Computed values

At the r2SCAN level, monoclinic PdPtGeSi [Pm] (superlattice period 2 + 2) shows a mean interatomic distance between platinum and its 10 nearest neighbouring atoms of 2.715 Å and a mean interatomic distance between palladium and its 10 nearest neighbouring atoms of 2.705 Å.